Formula & Symmetry & System & Method & Remark & Result & measured \\
\hline
ZnHg$_2$S$_2$Se & P3m1 & - & Stillinger-Weber (force field) & - & mean atomic volume 24.0 Å3/atom & - \\
Sn5Ge4Si & Cm & Sb substituting for Sn (site 3 of 5), 1 in 15 & PBE & - & average DOS within approximately ±0.4 eV of the Fermi level 0.142 states/eV per atom & - \\
β-NaFeO2-type magnesium silicon nitride & - & Al$_{\mathrm{Si}}$, 25% Al & LDA & doubtful & net spin magnetisation per cell 0.384 μ_B; largest local spin magnetic moment μ$_{spin}$ 0.023 μ_B & - \\
tetragonal ferrous telluride & P4/nmm & Fe$_{\mathrm{Te}}^{×}$, 32-atom cell, Te-rich & rVV10 & - & defect formation enthalpy ΔH$_f$ 2.30 eV & - \\
Ba$_2$ZrTiO$_6$ & Fm$\bar{3}$m & - & r2SCAN & - & lattice parameter a 8.196 Å; mass per unit volume 6.150 g cm⁻³; average nearest-neighbor distance 2.183 Å; average distance d$_{avg}$ from Ba to the 12 nearest atoms 2.898 Å & - \\
TaWMo & P3m1 & (11$\bar{2}$0)-oriented surface, 6.8 Å film & rev-vdW-DF2 & - & average DOS within approximately ±0.2 eV of the Fermi level 0.983 states/eV per atom & - \\
Al$_3$BP$_4$ & P$\bar{4}$3m & - & SevenNet-l3i5 (machine-learned potential) & - & polycrystalline transverse sound velocity 4.371 km s⁻¹; Debye temperature derived from elastic moduli 557.9 K & - \\
MgPbSeTe & R3m & Cu$_{\mathrm{i}}^{×}$, 28-atom cell & PBE & - & largest displacement of a host atom 0.366 Å & - \\
Cd2SeTe & P3m1 & (11-20) surface, 6.6 Å film & PBEsol & - & CBM depth below vacuum 3.84 eV & - \\
Zn$_3$STe$_2$ & P3m1 & Bi$_{\mathrm{Te}}$ (site 2 of 2), 25% Bi & PBEsol & - & calculated occupied-unoccupied gap 0.000 eV & - \\
NaMnP & P4/nmm & (100)-oriented surface, 7.4 Å film & PBEsol & - & average nearest-neighbor distance 2.472 Å; film thickness (nucleus to nucleus) 6.025 Å; separation of the closest pair of atoms 2.224 Å & - \\
CdSb-type zinc monoarsenide & - & (010)-oriented surface, 11.0 Å film & HSE06@PBE & - & ionization potential (IP) 5.17 eV & - \\
CuZnAl$_4$ & I422 & Li$_{\mathrm{Cu}}$, 1 in 4 & PBE & - & average DOS within approximately ±0.4 eV of the Fermi level 0.278 states/eV per atom & - \\
normal spinel magnesium orthostannate & Fd$\bar{3}$m & - & PBE & - & mass per unit volume 4.721 g cm⁻³; average nearest-neighbor distance 2.025 Å; lattice parameter a 8.666 Å; average distance d$_{avg}$ from Sn to the 4 nearest atoms 1.995 Å & density = 4.74 g/cm³, a = 8.638 Å (spinel, slowly cooled) \\
SnSi$_5$Ge$_5$C & Pm & Sb$_{\mathrm{Si}}$ (site 1 of 5), 1 in 10 & r2SCAN & - & substitutional energy -0.32 eV & - \\
BaNi$_2$P$_2$ & I4/mmm & - & LDA & doubtful: it includes the strain energy of another functional's geometry & formation energy -0.84 eV/atom & - \\